{"formula": "CeUN2H", "sg": "P4/nmm", "xc": "r²SCAN", "magnetic moment on the cerium atom [μB]": 0.76, "magnetic moment on the uranium atom [μB]": 1.31}
{"formula": "Ag2 Ba1 Cr1 S4", "sg": "I222, #23", "xc": "r²SCAN", "magnetic moment on the chromium atom [μB]": 1.91, "magnetic moment on the sulfur atom [μB]": -0.04}
{"formula": "Ag1 F6 Ir1 Tl1", "sg": "C2, #5", "xc": "r²SCAN", "magnetic moment on the iridium atom [μB]": 0.50}
{"formula": "F4 Pu2 Te1", "sg": "R3̄m, #166", "xc": "r²SCAN", "magnetic moment on the plutonium atom [μB]": 4.47, "magnetic moment on the tellurium atom [μB]": -0.06}